First-principles data

Within HSE06, TaV15P64 in C2 is found to have a computed band gap of 0.58 eV.
Within r2SCAN, Fe3Co4Si in P4/mmm is found to have a computed band gap of 0.00 eV.
Within HSE06, orthorhombic RbAuTe in Pmma is found to have a computed band gap of 1.60 eV.
Within PBEsol, hexagonal V$_{36}$CrRh$_{17}$C$_{18}$ in P$\bar{6}$m2 is found to have a computed band gap of 0.00 eV.
half-Heusler ScPtSb (start: r²SCAN) was studied in GW (G0W0 from r2SCAN), where its computed band gap equals 0.79 eV.
tetragonal DyCuOSe in P4/nmm was studied in HSE06 (remark: 4f levels left out), where its computed band gap equals 2.35 eV.
Within G0W0 with spin-orbit coupling, K2AuSb in Cmcm is found to have a computed band gap of 1.78 eV.
orthorhombic Cu$_3$NbTe$_2$S$_2$ in Cmm2 was studied in HSE06, where its computed band gap equals 1.70 eV.
AlGeP in P3m1 was studied in HSE06, where its computed band gap equals 1.27 eV.
Within HSE06 with spin-orbit coupling, monoclinic CsAu$_2$Bi$_2$ in P2$_1$/m is found to have a computed band gap of 0.00 eV.
Within HSE06, triclinic CoPd$_{15}$Se$_{32}$ in P$\bar{1}$ is found to have a computed band gap of 0.63 eV.
monoclinic MgPd$_8$Zn$_2$ in C2/m was studied in r2SCAN, where its computed band gap equals 0.00 eV.
Within r2SCAN, BaLa2Sc2O7 in I4/mmm is found to have a computed band gap of 3.85 eV.
Mg2SiO4 in Pbam was studied in HSE06, where its computed band gap equals 6.58 eV. When Mg2SiO4 (forsterite, Pnma) is measured, the band gap is 8.7 eV (300 K, normal-incidence specular reflectance).
SrSn2O3 in Pnma was studied in r2SCAN, where its computed band gap equals 1.11 eV.
Within r2SCAN+rVV10, monoclinic Ca$_3$PdGe$_3$ in C2/m is found to have a computed band gap of 0.00 eV.
Within G0W0 with spin-orbit coupling, orthorhombic K$_2$RuONBr$_5$ in Pnma is found to have a computed band gap of 3.63 eV.
Within r2SCAN, orthorhombic Y$_2$WO$_6$ in P2$_1$2$_1$2$_1$ is found to have a computed band gap of 3.74 eV.
Within GW (G0W0 from r2SCAN), orthorhombic Ca$_3$C$_3$Br$_2$ in Cmcm (start: r²SCAN) is found to have a computed band gap of 2.64 eV.
La2Sn2O7 in P21/m was studied in HSE06, where its computed band gap equals 4.06 eV. In experiments on La2Sn2O7 (cubic, Fd-3m), the optical gap is 3.93 eV (hydrothermal powder, 13 nm crystallites, from absorption edge, UV-vis diffuse reflectance).
monoclinic InNbO$_3$ in C2/m was studied in HSE06, where its computed band gap equals 2.47 eV.
Within HSE06, orthorhombic Mg$_{11}$Mn$_2$O$_{13}$ in Immm is found to have a computed band gap of 4.12 eV.
monoclinic Sr$_2$RuTaO$_6$ in C2/m was studied in r2SCAN, where its computed band gap equals 0.00 eV.
monoclinic SnHPO$_3$ in Cc was studied in r2SCAN+rVV10, where its computed band gap equals 3.76 eV.